HSE06 hybrid DFT run on Al11NO15 (P1), Al_N finished: (0/+1) defect level above the top of the valence band = 4.94 eV, (0/+1) defect level below the bottom of the conduction band = 1.01 eV, (-1/0) defect level above the top of the valence band = 5.68 eV, (-1/0) defect level below the bottom of the conduction band = 0.27 eV, (-2/-1) defect level above the top of the valence band = 5.77 eV, (-2/-1) defect level below the bottom of the conduction band = 0.18 eV
r²SCAN with HSE06 band edges run on Zr-Pt-Ga-Bi compound Zr2Pt2GaBi (I-42d), V_Bi (remark: further charges may be stable) finished: (-1/0) defect level above the top of the valence band = 0.71 eV, (-1/0) defect level below the bottom of the conduction band = 0.54 eV, (-2/-1) defect level above the top of the valence band = 0.90 eV, (-2/-1) defect level below the bottom of the conduction band = 0.35 eV, (-3/-2) defect level above the top of the valence band = 1.15 eV, (-3/-2) defect level below the bottom of the conduction band = 0.10 eV
DD-RSH-CAM run on copper zinc indium sulfide Cu2ZnIn2S5 (Cm), Al_Zn finished: (0/+1) defect level above the top of the valence band = 1.65 eV, (0/+1) defect level below the bottom of the conduction band = 0.02 eV
HSE06 hybrid DFT run on scandium gallium telluride Sc3GaTe6 (Cmc21), H_i finished: (-1/+1) defect level above the top of the valence band = 0.32 eV, (-1/+1) defect level below the bottom of the conduction band = 0.74 eV